crystal & case & theory & remark & shortest bond from adsorbate Ga to surface Ti [Å] \\
\hline
GaMe3 adsorbed on bare TiN(111), ending in Ti & coverage 1.08 per nm², intact & vdW-DF2 & at best metastable, as a reacted form is lower in r2SCAN+rVV10 & 2.77 \\